DFT results

formula & space group & case & method & result \\
\hline
aluminum orthoniobate (AlNbO$_{4}$) & P$\bar{4}$m2, tetragonal & - & HSE06 & calculated minimum direct band gap 3.581 eV \\
Ga2Al3Sb5 & Imm2 & -2.25% biaxial strain in the (100) plane & PBEsol & directionally averaged hole effective mass (harmonic mean) 0.135 m_0; E(ε) − E(0) 10.30 meV per atom; mean in-plane stress σ$_{∥}$ (positive = tensile) -2.528 GPa \\